Within r2SCAN, from the optical spectrum, ZrBrCl2 (space group Cmcm) is found to have a Drude plasma energy ħω_p of 2.56 eV.
Mg7H12F2 (space group Cm) was studied in an optimally tuned hybrid (PBE-based), where its computed difference between the minimum direct gap and the fundamental gap with the optimally tuned hybrid functional equals 0.13 eV, its tuned SR EXX fraction equals 46.8 % and its Wannier function spread (tuning orbital) equals 1.23 Å².
Within r²SCAN, RbBr2F (space group P4/mmm) is found to have an average volume per atom of 30 Å3/atom.
Ti2CN (space group I41/amd) was studied in r²SCAN, where its density equals 5.14 g/cm3, its E_hull (compound itself excluded from the hull) equals -5 meV atom⁻¹ and its density of states at the Fermi level equals 0.31 per eV per atom.